DFT results

| compound | symmetry | system | theory | remark | result |
|---|---|---|---|---|---|
| Zn5SeTe4 | Cm | neutral Te vacancy (VTe) (site 2 of 4), 30-site supercell | HSE06 | - | theoretical largest E_g near the Fermi energy 1.976 eV; theoretical occupied-unoccupied gap 1.976 eV |
| RhZnSn | F-43m | Ni substituting for Zn (NiZn), site fraction 1/8 | HSE06 | - | substitution energy E_sub 0.96 eV |
| Ca2Rh3P | R-3m | - | HSE03 | - | average DOS within approximately ±0.4 eV of the Fermi level 0.383 states/eV per atom |
| Au4In2Sb | R-3m | (11-20) surface plane, 3.6-Å-thick slab | HSE12 | - | average DOS within approximately ±0.2 eV of the Fermi level 0.405 states/eV per atom |
| SnPt4Se10 | P-3m1 | Pb substituting for Sn (PbSn), site fraction 1/4 | rVV10 | - | average DOS within approximately ±0.4 eV of the Fermi level 0.270 states/eV per atom |
| MgCd2SSe2 | Cmc21 | (010) surface, 7.3 Å film | PBEsol | - | electron affinity 4.12 eV |
| LaPdCuGa | R3m | (11-20) surface plane, 4.3-Å-thick slab | PBEsol+DMFT | - | theoretical band gap E_g 0.00 eV |
| Mg2Ir2Si | P4/mbm | (100) surface plane, 9.1-Å-thick slab | PBEsol | doubtful | average DOS within approximately ±0.2 eV of the Fermi level 0.498 states/eV per atom |
| Cd2Hg2Zn4SeS7 | Pm | - | PET-OMAD-S (machine-learned potential) | - | transverse wave speed c_T in a polycrystalline solid 2.015 km s⁻¹; Debye temperature Θ_D from the average sound velocity 239.1 K |
| ZrNi4P2 | P4_2/mnm | (001) surface plane, 5.3-Å-thick slab | HSE06 | - | theoretical band gap E_g 0.00 eV |
| Fe2Co4CGe2 | I4/mmm | (101) surface plane, 12.4-Å-thick slab | r²SCAN | doubtful: it includes the strain energy of another functional's geometry | surface energy per unit area 1.04 J/m2 |
| Co3Ni4Al7 | Pm | - | r²SCAN | - | unit cell dimension a 6.378 Å; b lattice parameter 2.826 Å; c-axis length 9.060 Å |
| SiSn | P4322 | (001) surface, 4.5 Å film, hydrogen-capped | GW (G0W0@r2SCAN) | - | theoretical band gap E_g 3.99 eV |
| CrRh3 | Pm-3m | - | MGGAC | - | average DOS within approximately ±0.4 eV of the Fermi level 0.967 states/eV per atom; spin polarisation in the vicinity of the Fermi level 22.54 %; maximum atom-resolved spin moment 2.909 Bohr magnetons |
| Ni2SiO4 spinel | - | P substituting for Ni (PNi), site fraction 1/8 | r²SCAN | - | net spin magnetic moment per cell 13 Bohr magnetons; maximum atom-resolved spin moment 1.699 Bohr magnetons |
| Ca3Ga2P4 | C2/c | - | r²SCAN | - | atomic volume 22.3 Å³ per atom |
| ScPdNiGa | F-43m | - | SevenNet-l3i5 (machine-learned potential) | - | atomic volume 15.1 Å³ per atom |
| LiCaBi | Pnma | - | PBEsol | - | atomic volume 25.2 Å³ per atom |
| Hf2ZnN | R-3m | - | PBEsol | without LO-TO splitting | ω_max(Γ) 545 cm-1 |
| Ti4Ir7Si6 | Im-3m | vanadium substituting for Ti, site fraction 1/8 | LDA | doubtful: it includes the strain energy of another functional's geometry | substitution energy E_sub 1.57 eV |
| SbSeCl | P21/m | sheet, 1 layer | HSE12s | - | theoretical band gap E_g 1.78 eV |
| TiMo7N8 | P-6m2 | - | r2SCAN+rVV10 | - | average DOS within approximately ±0.4 eV of the Fermi level 0.394 states/eV per atom |
| MgY4In3 | I4/mmm | (100) surface plane, 10.5-Å-thick slab | PBEsol | - | average DOS within approximately ±0.2 eV of the Fermi level 0.854 states/eV per atom |
| ZrCoNiSn | F-43m | - | TM | - | average DOS within approximately ±0.2 eV of the Fermi level 0.983 states/eV per atom; ⟨v_F⟩ 2.270 10⁵ m/s |
| HfSnTe4 | Cmc2_1 | neutral Xe in an interstitial position (Xe_i), 36-atom host supercell, chemical potentials taken from the elemental phases | r2SCAN+D3(BJ) | - | energy of formation 3.12 eV |
| Ga8P3As5 | R3m | neutral P-on-Ga antisite (site 5 of 8), 48-atom cell | r²SCAN | - | mean radial displacement of the defect's first coordination shell (positive outward) 0.055 Å; greatest distance moved by any host atom 0.094 Å |
| GeSi6C6Sn | Cm | neutral interstitial Sn (Sn_i), 28-atom host supercell, chemical potentials taken from the elemental phases | HSE06 | doubtful: it includes the strain energy of another functional's geometry | energy of formation 9.72 eV |
| Cs2CuBrCl6 | I4/mmm | (100) surface, 7.5 Å film | r²SCAN | - | surface energy per unit area 0.12 J/m2 |
| BaSrLaTaO6 | Cm | - | PBEsol | - | ΔE_f -3.20 eV/atom |
| ScHfAg4 | P4/mmm | (110) surface plane, 9.9-Å-thick slab | PET-OMAD-S (machine-learned potential) | - | surface energy per unit area 1.31 J/m2 |
| Cu2Ti3CrS8 | R-3m | neutral Cr-on-Ti antisite, 28-atom cell | r²SCAN | not the ground state | mean radial displacement of the defect's first coordination shell (positive outward) -0.026 Å; greatest distance moved by any host atom 0.041 Å |
| YNi2SiP | I4mm | - | r²SCAN | - | average DOS within approximately ±0.2 eV of the Fermi level 0.402 states/eV per atom |